{"formula": "hexagonal FeMnLa3S7", "sg": "P63", "xc": "r2SCAN and HSE06", "largest thickness-shear coupling k² [%]": 14.9, "maximum e_31,f [C/m²]": 1.31, "maximum thin-film energy harvesting figure of merit [GPa]": 6.9}